CuZrSiAs in P4/nmm, hafnium replacing zirconium (HfZr), substitution level 1/8 by PBE → density of states within about 0.4 eV of the Fermi level 0.197 states/eV per atom
WMoN2 in P3m1, oxygen replacing nitrogen (ON) (site 2 of 4), substitution level 1/16 by r2SCAN+D3(BJ)-ATM → density of states within about 0.4 eV of the Fermi level 0.391 states/eV per atom
GeC in C2, Ga substituting for Ge (site 1 of 3), 1 in 15 by PBE → density of states within about 0.4 eV of the Fermi level 0.260 states/eV per atom
titanium diarsenide in Pnnm by r²SCAN → density of states within about 0.4 eV of the Fermi level 0.259 states/eV per atom